According to r2SCAN meta-GGA, In₂N₃Sc₂ (No. 166) has an E_form of -1.10 eV/atom.